DFT results

Al1 Ni1 (Pm-3m), vacancy-assisted Ge migration, substitutional on the Ni site, paired with a Ni vacancy, chemical potentials limited by the elemental phases or spontaneous vacancy formation, competing compounds neglected by RPBE on r2SCAN geometries (remark: the same calculation in r2SCAN missed its lab check; an upper bound; diffusion in real samples may be far faster) → Q with thermal equilibrium vacancies (Ni-rich limit) 3.34 eV, Q with thermal equilibrium vacancies (Al-rich limit) 2.30 eV
Au1 Ba1 Sn3 (I4mm), r2SCAN-optimized geometry by HSE06 + Boltzmann transport with a constant relaxation time (remark: the same calculation in r2SCAN missed its lab check on Hall coefficients for a constant mean free path; so anisotropic that a polycrystal's value can lie far from the mean) → ordinary RH at 295 K (H ∥ a, low-field limit, negative if electron-like) 9.68 ×10⁻¹⁰ m³/C, 295 K low-field ordinary Hall coefficient (B along c, electrons negative, holes positive) 7.91 ×10⁻¹⁰ m³/C, directional mean of the ordinary Hall coefficient for ωcτ ≪ 1 at 295 K (RH < 0 for electrons) 9.09 ×10⁻¹⁰ m³/C